Calculated properties

| Compound | Space group | Case | Functional | Result |
|---|---|---|---|---|
| ScRhCuSi | F-43m | on the lattice of ScRhCuAl | hybrid DFT (HSE06) | mean density of states in a window of roughly ±0.2 eV centred on E_F 0.427 states/eV per atom; ⟨v_F⟩ 5.540 10⁵ m/s |
| PtNiCu2 | No. 139 | - | hybrid DFT (HSE06) | mean density of states in a window of roughly ±0.2 eV centred on E_F 0.435 states/eV per atom |
| Sn2WS5Se | No. 156 | - | TASK | mean density of states in a window of roughly ±0.2 eV centred on E_F 0.184 states/eV per atom |
| ScInBiO2 | No. 107 | under biaxial strain of -1.2% in the (001) plane | hybrid DFT (HSE06) | mean density of states in a window of roughly ±0.2 eV centred on E_F 0.159 states/eV per atom; E_strain 3.516 meV atom⁻¹; mean in-plane stress (negative in compression) -2.636 GPa |
| La2Ag2O5 | No. 12 | under biaxial strain of -1.5% in the (100) plane | DFT (r2SCAN) | mean density of states in a window of roughly ±0.2 eV centred on E_F 0.268 states/eV per atom; mean in-plane stress (negative in compression) -3.248 GPa |
| PdSn | P213 | - | DFT (r2SCAN) | mean density of states in a window of roughly ±0.2 eV centred on E_F 0.274 states/eV per atom |
| Hf3TaO | No. 221 | uniaxial strain ∥ [110]: +3% | HISS+SOC | mean density of states in a window of roughly ±0.2 eV centred on E_F 0.341 states/eV per atom; E_strain 13.28 meV atom⁻¹; stress along the uniaxial loading direction (positive for tension) 7.657 GPa |
| CrB-type YGe | - | - | optB88-vdW+SOC | mean density of states in a window of roughly ±0.2 eV centred on E_F 0.525 states/eV per atom |
| Lu2Mn3NiSi4 | No. 21 | - | DFT (PBEsol) | mean density of states in a window of roughly ±0.2 eV centred on E_F 0.580 states/eV per atom; degree of spin polarisation around E_F -13.79 %; maximum site-projected spin moment 1.774 Bohr magnetons |
| AlB2 | No. 191 | uniaxial strain ∥ [0001]: +0.5% | OFR2 | mean density of states in a window of roughly ±0.2 eV centred on E_F 0.126 states/eV per atom; E_strain 0.247 meV atom⁻¹; stress along the uniaxial loading direction (positive for tension) 1.780 GPa |
| Cu2SnGaP4 | I-4 | on the lattice of Cu2SnSiP4 | DFT (r2SCAN) | mean density of states in a window of roughly ±0.2 eV centred on E_F 0.449 states/eV per atom |
| Fe5SiAs | No. 123 | under biaxial strain of -1% in the (001) plane | DFT-LDA | mean density of states in a window of roughly ±0.2 eV centred on E_F 1.364 states/eV per atom; degree of spin polarisation around E_F -47.38 %; maximum site-projected spin moment 2.081 Bohr magnetons |